Computed values

compound & system & functional & remark & ⁶¹Ni anisotropic hyperfine interaction constant b (A$_∥$ = a + 2b) [MHz] \\
\hline
tetragonal GeO$_2$ & Ni$_{\mathrm{Ge}}$, charge -2, spin 1, about D2h symmetry, nucleus: Ni with 6 O at 1.99 to 2.01 Å, part of the defect and with the most spin & HSE06 & transition-metal guests' couplings missed their lab check; the orbital term is left out, and may be large & -3.17 \\
beta-SiC & Ni$_{\mathrm{Si}}$, 3C polytype, charge -1, spin 3/2, about Td symmetry, nucleus: Ni with 4 C at 1.98 Å, part of the defect and with the most spin & DD-PBE0 on HSE06 geometries & transition-metal guests' couplings missed their lab check; the orbital term is left out, and may be large & 0.00 \\